Calculations on tetragonal Sc₂MgZrAs₄ in I4/mmm (pair: Mg Zr) with a learned potential, in random cells that it relaxed and DFT didn't yield an ordering energy by a learned potential, in cells that it relaxed and DFT didn't of 4 meV per atom.
With a learned potential, in random cells that it relaxed and DFT didn't, we obtain for Sr3Ca3IrPt2 in P-62m (pair: Ir Pt) an ordering energy by a learned potential, in cells that it relaxed and DFT didn't of 16 meV per atom.
Calculations on hexagonal Hf₅Ge₃Si in P6₃/mcm (pair: Ge Si) with a learned potential, in random cells that it relaxed and DFT didn't yield an ordering energy by a learned potential, in cells that it relaxed and DFT didn't of 12 meV per atom.